Calculated properties

When In2AlN3 (P-3m1) (-1.2% uniaxial strain along [11-20]) is calculated with DFT-PBEsol, the volume is 11.1 Å³ per atom.